At the AM05 level, a neutral tantalum antisite on the hafnium site (TaHf) in HfTa₂C₃ in No. 164 (24-atom cell, from the pure elements) (remark: doubtful: it includes the strain energy of another functional's geometry) shows a defect formation energy of 0.86 eV.

According to DFT-PBE, a neutral missing copper atom (VCu) in CuO in No. 131 (32-atom cell, Cu-rich) (remark: doubtful) has a defect formation energy of 1.16 eV.

At the DFT-PBE level, a neutral native antimony interstitial (Sbᵢ) in NiAs-type PtSb in No. 194 (32-atom cell, Sb-rich) shows a defect formation energy of 3.48 eV.

At the DFT-r2SCAN level, a neutral missing nitrogen atom (VN) (site 1 of 2) in Hf₄CN₃ in No. 166 (32-atom cell, from the pure elements) shows a defect formation energy of 3.69 eV.

According to PBE+D3(BJ), a neutral arsenic antisite on the antimony site (AsSb) (site 1 of 2) in As₂Sb₂Se₃Te₃ in No. 8 (30-atom cell, from the pure elements) has a defect formation energy of 0.27 eV.

According to PET-OMat-S (machine-learned potential), a neutral missing rhodium atom (VRh) in RhAl₃ in No. 221 (32-atom cell, Rh-rich) has a defect formation energy of 2.52 eV.

At the r²SCAN+SOC level, a neutral Ti-on-Nb antisite in TiNbRu4Al2 in R-3m (32-atom cell, from the pure elements) (remark: doubtful: it includes the strain energy of another functional's geometry) shows a defect formation energy of -0.32 eV.

At the PBE+D3(BJ) level, a neutral missing barium atom (VBa) in cubic BaSnO₃ (35-atom cell, from the pure elements) (remark: doubtful: it includes the strain energy of another functional's geometry) shows a defect formation energy of 9.65 eV.

At the SevenNet-0+D3(BJ) (machine-learned potential) level, a neutral oxygen interstitial defect (Oᵢ) in ε-InSe (32-atom cell, In-rich) shows a defect formation energy of -1.70 eV.

According to DFT-r2SCAN, a neutral missing nickel atom (VNi) in LaNi₂Ge₂ in No. 139 (25-atom cell, from the pure elements) (remark: doubtful: it includes the strain energy of another functional's geometry) has a defect formation energy of 0.91 eV.

At the DFT-r2SCAN level, a neutral missing chlorine atom (VCl) in CoCl₂ in No. 12 (36-atom cell, Co-rich) (remark: doubtful: it includes the strain energy of another functional's geometry) shows a defect formation energy of 1.35 eV.

At the DFT-PBE level, a neutral molybdenum antisite on the tungsten site (MoW) in WMo₃N₄ in No. 187 (32-atom cell, from the pure elements) shows a defect formation energy of -0.22 eV.

At the DFT-r2SCAN level, a neutral missing germanium atom (VGe) in SiGe in No. 166 (64-atom cell, Ge-rich) (remark: doubtful: it includes the strain energy of another functional's geometry) shows a defect formation energy of 2.88 eV.

At the DFT (LDA) level, a neutral missing zinc atom (VZn) in smithsonite (ZnCO₃) (40-atom cell, from the pure elements) (remark: doubtful: it includes the strain energy of another functional's geometry) shows a defect formation energy of 5.75 eV.

According to DFT-r2SCAN, a neutral missing tin atom (VSn) (site 2 of 6) in AuCuSn₂ in No. 156 (36-atom cell, from the pure elements) has a defect formation energy of 1.01 eV.

According to DFT-PBEsol, a neutral missing potassium atom (VK) in K₂PtF₆ in No. 147 (27-atom cell, from the pure elements) has a defect formation energy of 5.33 eV.